DFT results

When PdSeS (Pca21) is calculated with rev-vdW-DF2, the lattice constant a is 5.777 Å, the lattice constant b is 5.686 Å and the lattice constant c is 7.375 Å.

We ran DFT (PBEsol) on PtCuAl4 (I422, No. 97) and found that its lattice constant a is 6.088 Å, its lattice constant c is 4.932 Å, its density is 6.660 g/cm³, its mean distance to the nearest neighbour is 2.560 Å and its mean distance from Pt to its 10 nearest neighbours is 2.579 Å.

When a substitutional P impurity at the Si site (next to 4 Si) in SnSi7 (P-43m, No. 215) (on 1 of 28 sublattice sites) is calculated with r2SCAN meta-GGA, the lattice constant a is 5.565 Å, the mean distance from the doped site to its 4 nearest neighbours is 2.357 Å and the change in volume per atom is -0.711 %.

When a substitutional N impurity at the C site (next to 6 Nb) in TiNb3Al2C2 (P3m1, No. 156) (on 1 of 8 sublattice sites) is calculated with r2SCAN meta-GGA, the lattice constant a is 3.079 Å, the lattice constant c is 13.93 Å, the mean distance from the doped site to its 6 nearest neighbours is 2.173 Å and the change in volume per atom is -0.360 %.

When Ca2Mg4AsN3 (P1, No. 1) is calculated with r2SCAN meta-GGA, the lattice constant a is 3.690 Å, the lattice constant b is 6.565 Å and the lattice constant c is 7.404 Å.

When As substituting for Se in Al4SeS3 (P3m1) (1 in 4) is calculated with PBE+D3(BJ), the lattice constant a is 3.563 Å, the lattice constant c is 16.03 Å, the mean distance from the doped site to its 3 nearest neighbours is 2.484 Å and the change in volume per atom is -0.569 %.

We ran DFT (PBE) on a substitutional Zn impurity at the Cu site (site 1 of 2) in Cu2InGaS4 (I-4, No. 82) (on 1 of 8 sublattice sites) and found that its lattice constant a is 5.508 Å, its lattice constant c is 11.09 Å, its mean distance from the doped site to its 4 nearest neighbours is 2.390 Å and its change in volume per atom is 1.904 %.

When hafnon (HfSiO4) is calculated with DFT (PBE), the lattice constant a is 6.621 Å, the lattice constant c is 6.006 Å, the density is 6.826 g/cm³, the mean distance to the nearest neighbour is 1.720 Å and the mean distance from Hf to its 8 nearest neighbours is 2.199 Å. When it is measured, a = 6.569, c = 5.967 Å (zircon) and the density is 6.97 g/cm³ (hafnon, calculated from X-ray cell, synthetic).

We ran PBE+D3(BJ) on SnSSe (P21/m) and found that its lattice constant a is 5.926 Å, its lattice constant b is 3.758 Å, its lattice constant c is 6.493 Å, its density is 5.277 g/cm³, its mean distance to the nearest neighbour is 2.632 Å and its β of the conventional cell is 90.52 °.

When Co2NiSi6 (C2/m, No. 12) is calculated with DFT (PBE), the lattice constant a is 5.372 Å, the lattice constant b is 5.372 Å and the lattice constant c is 8.504 Å.

When LaAgO2 (R-3m, No. 166) is calculated with DFT (PBE), the lattice constant a is 3.841 Å, the lattice constant c is 18.58 Å, the density is 5.849 g/cm³, the mean distance to the nearest neighbour is 2.157 Å and the shortest distance between two atoms is 2.059 Å.

We ran DFT (PBE) on a substitutional Mn impurity at the Co site in YCoGa5 (P4/mmm, No. 123) (on 1 of 4 sublattice sites) and found that its lattice constant a is 4.239 Å, its lattice constant c is 6.866 Å, its mean distance from the doped site to its 8 nearest neighbours is 2.490 Å and its change in volume per atom is 0.813 %.

When a substitutional Bi impurity at the Ti site in ilmenite-type ZnTiO3 (on 1 of 8 sublattice sites) is calculated with DFT (PBE), the lattice constant a is 5.192 Å, the lattice constant c is 14.14 Å, the mean distance from the doped site to its 6 nearest neighbours is 2.247 Å and the change in volume per atom is 3.321 %.

We ran DFT (PBEsol) on Mg2PCl (P-6m2) and found that its lattice constant a is 4.481 Å, its lattice constant c is 5.163 Å, its density is 2.127 g/cm³, its mean distance to the nearest neighbour is 2.582 Å and its mean distance from Cl to its 5 nearest neighbours is 2.585 Å.

When LiSbS3 (R3c, No. 161) is calculated with DFT (PBEsol), the lattice constant a is 6.344 Å and the lattice constant c is 17.01 Å.

We ran DFT (PBEsol) on a substitutional P impurity at the O site (site 4 of 4) in MgTa2O6 (Pmn21, No. 31) (on 1 of 24 sublattice sites) and found that its lattice constant a is 7.609 Å, its lattice constant b is 5.523 Å, its lattice constant c is 5.141 Å, its mean distance from the doped site to its 2 nearest neighbours is 2.454 Å and its change in volume per atom is 1.872 %.

When CaInAs (R3m, No. 160) is calculated with DFT (PBEsol), the lattice constant a is 4.111 Å, the lattice constant c is 16.38 Å, the density is 4.775 g/cm³, the mean distance to the nearest neighbour is 2.832 Å and the mean distance from As to its 7 nearest neighbours is 2.981 Å.

When a substitutional Cu impurity at the Ag site in CaAg (Cmcm, No. 63) (on 1 of 12 sublattice sites) is calculated with DFT (PBE), the lattice constant a is 4.103 Å, the lattice constant b is 11.34 Å, the lattice constant c is 4.644 Å, the mean distance from the doped site to its 9 nearest neighbours is 3.071 Å and the change in volume per atom is -1.058 %.

When HfZrN2 (P-6m2, No. 187) is calculated with DFT-LDA, the lattice constant a is 3.123 Å and the lattice constant c is 5.383 Å.

We ran PBE+D3(BJ) on Zn2PBr (P3m1) and found that its lattice constant a is 3.975 Å, its lattice constant c is 6.785 Å, its density is 4.322 g/cm³, its mean distance to the nearest neighbour is 2.362 Å and its mean spacing of the layers is 6.785 Å.

When Ga substituting for Si in NiSiAs (F-43m) (1 in 8) is calculated with DFT (PBEsol), the lattice constant a is 5.633 Å, the mean distance from the doped site to its 4 nearest neighbours is 2.500 Å and the change in volume per atom is 0.325 %.

When ZrMo2N3 (Cmc21, No. 36) is calculated with r2SCAN meta-GGA, the lattice constant a is 2.972 Å, the lattice constant b is 15.14 Å, the lattice constant c is 5.757 Å, the density is 8.335 g/cm³, the mean distance to the nearest neighbour is 2.176 Å and the mean distance from Mo to its 6 nearest neighbours is 2.226 Å.

When a substitutional Ta impurity at the Nb site in TiNbCuAl5 (P4/mmm, No. 123) (on 1 of 4 sublattice sites) is calculated with r2SCAN meta-GGA, the lattice constant a is 3.798 Å, the lattice constant c is 8.559 Å, the mean distance from the doped site to its 12 nearest neighbours is 2.829 Å and the change in volume per atom is -0.007 %.

When a substitutional Pb impurity at the Sc site in layered hexagonal ScN (on 1 of 16 sublattice sites) is calculated with DFT (PBEsol), the lattice constant a is 3.714 Å, the lattice constant c is 4.491 Å, the mean distance from the doped site to its 5 nearest neighbours is 2.324 Å and the change in volume per atom is 2.130 %.

When a 2D sheet of GaSe is calculated with DFT (PBEsol), the lattice constant a is 3.757 Å and the height between the outermost atoms is 4.805 Å.

We ran DFT (PBE) on CoCu2 (Fm-3m, No. 225) and found that its lattice constant a is 5.531 Å, its density is 7.301 g/cm³, its mean distance to the nearest neighbour is 2.395 Å and its mean distance from Cu to its 4 nearest neighbours is 2.395 Å.

When a substitutional Sn impurity at the Sb site (next to 1 Ga and 3 In) in InGa2AsSb2 (P3m1, No. 156) (on 1 of 8 sublattice sites) is calculated with r2SCAN meta-GGA, the lattice constant a is 4.302 Å, the lattice constant c is 10.78 Å, the mean distance from the doped site to its 4 nearest neighbours is 2.718 Å and the change in volume per atom is -0.280 %.

We ran r2SCAN meta-GGA on Y3Pd4 (R-3, No. 148) and found that its lattice constant a is 13.21 Å and its lattice constant c is 5.734 Å.

When a substitutional Ag impurity at the Pd site in ThPd4Al8 (C2/m, No. 12) (on 1 of 8 sublattice sites) is calculated with r2SCAN meta-GGA, the lattice constant a is 10.43 Å, the lattice constant b is 8.912 Å, the lattice constant c is 5.422 Å, the mean distance from the doped site to its 10 nearest neighbours is 2.731 Å and the change in volume per atom is 0.913 %.

When CuAu-ordered Ga2SbAs is calculated with DFT (PBEsol), the lattice constant a is 4.164 Å and the lattice constant c is 5.900 Å.

We ran DFT (PBE) on CdZn2S2Se (Imm2) and found that its lattice constant a is 3.992 Å, its lattice constant b is 4.021 Å, its lattice constant c is 17.22 Å, its density is 4.641 g/cm³, its mean distance to the nearest neighbour is 2.424 Å and its shortest distance between two atoms is 2.378 Å.

When a substitutional Si impurity at the Ga site (site 2 of 2) in LiCuGa2Se4 (I-4, No. 82) (on 1 of 8 sublattice sites) is calculated with r2SCAN meta-GGA, the lattice constant a is 5.718 Å, the lattice constant c is 11.05 Å, the mean distance from the doped site to its 4 nearest neighbours is 2.448 Å and the change in volume per atom is 0.624 %.